Simulation summary

With DFT-PBEsol, we obtain for the (101̄1) face of hexagonal Ca₂Y₃Ge₃ (P6₃/mcm) (remark: perhaps lowered by a distortion) a surface energy of 1.08 J/m².

Calculations on the (001) face of tetragonal MnPd₄I (I4/mmm) with DFT-r2SCAN yield a surface energy of 0.08 J/m².